{"formula": "Sr2PbGe2", "sg": "Cmmm", "xc": "HSE06", "remark": "doubtful: it includes the strain energy of another functional's geometry", "ΔEf [eV atom⁻¹]": -0.6}
{"formula": "RuRhPt2Al4", "sg": "P4mm, #99", "xc": "r²SCAN+SOC", "remark": "doubtful: it includes the strain energy of another functional's geometry", "ΔEf [eV atom⁻¹]": -1.0}
{"formula": "Sc8MnFeAl6", "sg": "I4/mmm, #139", "xc": "PBEsol", "ΔEf [eV atom⁻¹]": -0.4}
{"formula": "ZrNiBi", "sg": "Cmcm, #63", "case": "two-dimensional crystal, thickness 1 layer", "xc": "rVV10", "ΔEf [eV atom⁻¹]": -0.3}
{"formula": "Li2RaGeSe4", "sg": "I-42m, #121", "xc": "r2SCAN", "ΔEf [eV atom⁻¹]": -1.3}
{"formula": "TiRu3P2", "sg": "Pmc21, #26", "xc": "r²SCAN+D3(BJ)-ATM", "ΔEf [eV atom⁻¹]": -0.9}
{"formula": "SrAg5Al7", "sg": "Imm2, #44", "xc": "HSE06", "ΔEf [eV atom⁻¹]": -0.2}
{"formula": "La6As2SbBi3", "sg": "C2/m, #12", "xc": "r2SCAN", "ΔEf [eV atom⁻¹]": -1.5}
{"formula": "Sr6Co2C6P5N", "sg": "Pm, #6", "xc": "SevenNet-l3i5 (machine-learned potential)", "ΔEf [eV atom⁻¹]": -0.3}
{"formula": "Ba3Au3In6Si2Ge", "sg": "Fmm2", "xc": "WC", "remark": "doubtful: it includes the strain energy of another functional's geometry", "ΔEf [eV atom⁻¹]": -0.5}
{"formula": "BaMgS2O8", "sg": "R-3", "xc": "MACE-MPA-0 (machine-learned potential)", "ΔEf [eV atom⁻¹]": -2.3}
{"formula": "AgPSe", "sg": "Pnma, #62", "xc": "HSE06", "remark": "doubtful: it includes the strain energy of another functional's geometry", "ΔEf [eV atom⁻¹]": -0.1}
{"formula": "FeBi2", "sg": "I4/mcm", "xc": "WC", "remark": "doubtful: it includes the strain energy of another functional's geometry", "ΔEf [eV atom⁻¹]": 0.3}
{"formula": "Sr2CuSi", "sg": "R3m, #160", "xc": "PBEsol", "ΔEf [eV atom⁻¹]": -0.3}
{"formula": "orthorhombic In2W3O12", "xc": "PBEsol", "ΔEf [eV atom⁻¹]": -2.0}
{"formula": "Zn3CdHgSeTe4", "sg": "Pm, #6", "xc": "LDA", "remark": "doubtful: it includes the strain energy of another functional's geometry", "ΔEf [eV atom⁻¹]": -0.3}